When Rb2PbBr6 (space group I4/m) is calculated with r²SCAN, the net magnetic moment μ is 0.00 μ_B/atom.
We ran r²SCAN on Nb4CoBe (space group P4/mcc) and found that its net magnetic moment μ is 0.00 μ_B/atom.
We ran r²SCAN on ThSiTe (space group P4/nmm) and found that its net magnetic moment μ is 0.00 μ_B/atom.
When SrPdPtAs2 (space group I-4m2) is calculated with r²SCAN+rVV10, the net magnetic moment μ is 0.00 μ_B/atom.
When SbAs3Te6 (space group P3m1) is calculated with optB86b-vdW, the net magnetic moment μ is 0.00 μ_B/atom.
When digallium triselenide (Ga2Se3) (space group C222) is calculated with HSE06, the net magnetic moment μ is 0.00 μ_B/atom.
We ran PBE on SrYS2 (space group P4/nmm) and found that its net magnetic moment μ is 0.00 μ_B/atom.
We ran HSE06 on ordered CsBr0.5Cl2.5 (space group R-3m) and found that its net magnetic moment μ is 0.00 μ_B/atom.
When CsCl-type potassium fluoride is calculated with r²SCAN, the net magnetic moment μ is 0.00 μ_B/atom.
When calcium lanthanum sulfide (CaLa2S4) (space group Cc) is calculated with r²SCAN+rVV10, the net magnetic moment μ is 0.00 μ_B/atom.
We ran r²SCAN+rVV10 on SrGaZrN3 (space group R3m) and found that its net magnetic moment μ is 0.00 μ_B/atom.
We ran r²SCAN+rVV10 on Cs2TiO2F2 (space group Imm2) and found that its net magnetic moment μ is 0.00 μ_B/atom.
We ran rev-vdW-DF2 on NbO2I (space group Ama2) and found that its net magnetic moment μ is 0.00 μ_B/atom.
We ran HSE06+D3 on MoO3 (space group P21) and found that its net magnetic moment μ is 0.00 μ_B/atom.
When lithium hydrogen sulfide (LiHS) (space group Ama2) is calculated with r²SCAN, the net magnetic moment μ is 0.00 μ_B/atom.
When ScRh3O6 (space group C2/m) is calculated with r²SCAN, the net magnetic moment μ is 0.00 μ_B/atom.